{"compound": "gas-phase reaction Al(CH3CH(CH3)O)(CH3)2 + Si(OH)3(Si(OH)3) → Al(CH3CH(CH3)O)(Si(OH)3)(CH3) + Si(OH)3(CH3)", "system": "second reactant: a molecular model of an oxygen vacancy, which is an Si-Si bond; surface modeled: silica", "method": "r2SCAN-D4//ωB97X-D3(BJ)", "remark": "not checked against measurements; another of the model's groups binds in the highest saddle, which may lie too low; a lower saddle may exist", "transition-state enthalpy at 298 K (relative to the separated reactants, singlet path, step 1 of 2) [kJ/mol]": -3.2}
{"compound": "vapour-phase ligand metathesis Pt(CH3)2(1,5-C8H12) + SiH2Cl2 → PtH(CH3)(1,5-C8H12) + SiHCl2CH3", "system": "cod: 1,5-cyclooctadiene", "method": "PBE0-D3(BJ)//ωB97X-D3(BJ)", "remark": "not checked against measurements; part of the path wasn't followed, so the barrier may be higher", "transition-state enthalpy at 298 K (relative to the separated reactants, singlet path, step 2 of 2) [kJ/mol]": 42.4}
{"compound": "gas-phase protolysis MoCp2Cl2 + N2H4 → Mo(NH2NH)CpCl2 + CpH", "method": "PBE0-D3(BJ)//ωB97X-D3(BJ)", "remark": "the same calculation in ωB97M-V missed its lab check on activation energies; a far lower saddle may exist", "transition-state enthalpy at 298 K (relative to the separated reactants, triplet path, step 2 of 2) [kJ/mol]": 54.3}
{"compound": "the gas-phase ligand exchange NiCp(NO) + AlCl3 → NiCl(NO) + AlCpCl2", "method": "PBE0-D3(BJ)//ωB97X-D3(BJ)", "remark": "not checked against measurements; spin-contaminated; one step's saddle wasn't found in DFT", "transition-state enthalpy at 298 K (relative to the separated reactants, singlet path, step 1 of 2) [kJ/mol]": -33.9}
{"compound": "gas-phase reaction between MoOCl3 and BCl3 yielding the addition product Mo(BCl2O)Cl4", "method": "PBE0-D3(BJ)//ωB97X-D3(BJ)", "remark": "not checked against measurements", "transition-state enthalpy at 298 K (relative to the separated reactants, doublet path, step 2 of 2) [kJ/mol]": -23.7}
{"compound": "the gas-phase protolysis Ru(CH3)Cp(CO)2 + CH3OH → Ru(CH3O)Cp(CO)2 + CH4", "method": "PBE0-D3(BJ)//ωB97X-D3(BJ)", "remark": "the same calculation in ωB97M-V missed its lab check on activation energies", "transition-state enthalpy at 298 K (relative to the separated reactants, singlet path, step 2 of 2) [kJ/mol]": 66.7}
{"compound": "the gas-phase oxygen transfer Ir(CH2CHCH2)(CO)2 + N2O → IrO(CH2CHCH2)(CO)2 + N2", "method": "PW6B95-D3(BJ)//ωB97X-D3(BJ)", "remark": "the same calculation in ωB97M-V missed its lab check on activation energies; a far lower saddle may exist", "transition-state enthalpy at 298 K (relative to the separated reactants, singlet path, step 2 of 2) [kJ/mol]": 184.3}
{"compound": "gas-phase ligand exchange Rh(EtCp)(chd) + AlH3 → RhH(chd) + AlH2(EtCp)", "system": "chd: 1,3-cyclohexadiene", "method": "PBE0-D3(BJ)//ωB97X-D3(BJ)", "remark": "not checked against measurements", "transition-state enthalpy at 298 K (relative to the separated reactants, singlet path, step 1 of 2) [kJ/mol]": 2.7}
{"compound": "bimolecular gas-phase exchange MoI4 + BCl3 → MoClI3 + BCl2I", "method": "PW6B95-D3(BJ)//ωB97X-D3(BJ)", "remark": "not checked against measurements", "transition-state enthalpy at 298 K (relative to the separated reactants, triplet path, step 1 of 2) [kJ/mol]": 10.9}
{"compound": "gas-phase silylation Ir(cod)Cp + SiH4 → Ir(SiH3)(cod) + CpH", "system": "cod: 1,5-cyclooctadiene", "method": "PBE0-D3(BJ)//ωB97X-D3(BJ)", "remark": "not checked against measurements; a lower saddle may exist", "transition-state enthalpy at 298 K (relative to the separated reactants, singlet path, step 1 of 2) [kJ/mol]": 94.1}
{"compound": "bimolecular gas-phase exchange RhCl3 + Ga(CH3)3 → Rh(CH3)Cl2 + Ga(CH3)2Cl", "method": "CCSD(T)//ωB97X-D3(BJ)", "remark": "not checked against measurements; a ground state's spin is unsure; its basis overbinds saddles with such heavy atoms, so the barrier is probably too low", "transition-state enthalpy at 298 K (relative to the separated reactants, singlet path, step 2 of 2) [kJ/mol]": -122.0}
{"compound": "gas-phase ligand exchange Ta(N(CH3)2)5 + AlH(CH3)2 → TaH(N(CH3)2)4 + Al(N(CH3)2)(CH3)2", "method": "r2SCAN-D4//ωB97X-D3(BJ)", "remark": "not checked against measurements", "transition-state enthalpy at 298 K (relative to the separated reactants, singlet path, step 2 of 2) [kJ/mol]": -118.0}
{"compound": "the gas-phase oxidative addition Ru(CH2CHCH2)2 + CH4 → RuH(CH2CHCH2)2(CH3)", "method": "PW6B95-D3(BJ)//ωB97X-D3(BJ)", "remark": "the same calculation in ωB97M-V missed its lab check on activation energies", "transition-state enthalpy at 298 K (relative to the separated reactants, singlet path, step 2 of 2) [kJ/mol]": 33.9}
{"compound": "bimolecular gas-phase exchange ScBr3 + SiH2Cl2 → ScHBr2 + SiHBrCl2", "method": "ωB97M-V//ωB97X-D3(BJ)", "remark": "not checked against measurements", "transition-state enthalpy at 298 K (relative to the separated reactants, singlet path, step 1 of 2) [kJ/mol]": 44.7}
{"compound": "gas-phase ligand exchange Co(EtCp)2 + AlH3 → CoH(EtCp) + AlH2(EtCp)", "method": "PBE0-D3(BJ)//ωB97X-D3(BJ)", "remark": "not checked against measurements", "transition-state enthalpy at 298 K (relative to the separated reactants, doublet path, step 2 of 2) [kJ/mol]": -48.0}
{"compound": "gas-phase ligand exchange Ir(Me-amd)(CO)2 + SiH3N(CH3)2 → Ir(N(CH3)2)(CO)2 + SiH3N(C(CH3)(NCH3))(CH3)", "system": "Me-amd: N,N'-dimethylacetamidinate", "method": "PBE0-D3(BJ)//ωB97X-D3(BJ)", "remark": "not checked against measurements; a far lower saddle may exist", "transition-state enthalpy at 298 K (relative to the separated reactants, singlet path, step 1 of 2) [kJ/mol]": 28.2}
{"compound": "bimolecular gas-phase exchange Mo(CH2CHCH2)4 + AlH3 → MoH(CH2CHCH2)3 + AlH2(CH2CHCH2)", "method": "ωB97M-V//ωB97X-D3(BJ)", "remark": "not checked against measurements; a lower saddle may exist; one step's saddle wasn't found in DFT", "transition-state enthalpy at 298 K (relative to the separated reactants, singlet path, step 1 of 2) [kJ/mol]": 23.6}
{"compound": "the gas-phase ligand exchange Sc(Me-amd)Cp2 + SiH3N(CH3)2 → Sc(N(CH3)2)Cp2 + SiH3N(C(CH3)(NCH3))(CH3)", "system": "Me-amd: N,N'-dimethylacetamidinate", "method": "PBE0-D3(BJ)//ωB97X-D3(BJ)", "remark": "not checked against measurements", "transition-state enthalpy at 298 K (relative to the separated reactants, singlet path, step 2 of 2) [kJ/mol]": 69.0}
{"compound": "IrCl(CO)3 + SiH2Cl2 → Ir(SiHCl2)(CO)3 + HCl (silylation, gas phase)", "method": "CCSD(T)//ωB97X-D3(BJ)", "remark": "not checked against measurements; its basis overbinds saddles with such heavy atoms, so the barrier is probably too low", "transition-state enthalpy at 298 K (relative to the separated reactants, singlet path, step 2 of 2) [kJ/mol]": 50.1}
{"compound": "bimolecular gas-phase exchange Pt(CH2CHCH2)2 + SiCl(CH3)3 → Pt(CH2CHCH2)Cl + Si(CH2CHCH2)(CH3)3", "method": "PW6B95-D3(BJ)//ωB97X-D3(BJ)", "remark": "not checked against measurements; a run didn't converge; part of the path wasn't followed, so the barrier may be higher", "transition-state enthalpy at 298 K (relative to the separated reactants, singlet path, step 1 of 2) [kJ/mol]": 90.5}
{"compound": "gas-phase proton-transfer reaction Pt(OH)F5 + H2O → Pt(OH)2F4 + HF", "method": "ωB97M-V//ωB97X-D3(BJ)", "remark": "this method missed its lab check on activation energies; strong spin-orbit coupling is left out", "transition-state enthalpy at 298 K (relative to the separated reactants, triplet path, step 2 of 2) [kJ/mol]": 18.3}
{"compound": "gas-phase silylation Ir(hfac)(CO)2 + Si2H6 → Ir(SiH3)(CO)2 + SiH3OC(CF3)(CHC(CF3)(O))", "system": "hfac: hexafluoroacetylacetonate", "method": "PW6B95-D3(BJ)//ωB97X-D3(BJ)", "remark": "not checked against measurements", "transition-state enthalpy at 298 K (relative to the separated reactants, singlet path, step 2 of 2) [kJ/mol]": 53.9}
{"compound": "bimolecular gas-phase exchange MoO2Br2 + TiCl4 → MoO2BrCl + TiBrCl3", "method": "PW6B95-D3(BJ)//ωB97X-D3(BJ)", "remark": "not checked against measurements; a lower saddle may exist", "transition-state enthalpy at 298 K (relative to the separated reactants, singlet path, step 1 of 2) [kJ/mol]": 19.1}
{"compound": "the gas-phase ligand exchange WCl6 + Al(N(CH3)2)3 → W(N(CH3)2)Cl5 + Al(N(CH3)2)2Cl", "method": "PW6B95-D3(BJ)//ωB97X-D3(BJ)", "remark": "not checked against measurements", "transition-state enthalpy at 298 K (relative to the separated reactants, singlet path, step 2 of 2) [kJ/mol]": -44.4}